First-principles data

Compound & Space group & System & Theory & C$_{Q}$(³⁵Cl) [MHz] & net unpaired spin inside the atomic Voronoi polyhedron [electrons] \\
\hline
monoclinic ZrO2 & P21/c & Cl on O's site next to Sc on Zr's site, charge -1, spin 1/2, on the O site with 3 Zr at a mean 2.09 Å, about C1 symmetry, nucleus: Cl with 1 Sc at 2.40 Å, 2 Zr at 2.44 to 2.56 Å and 3 O at 2.69 to 2.74 Å, part of the defect, 2.44 Å from the atom with the most spin & r2SCAN on HSE06 geometries & 9.02 & 0.012 \\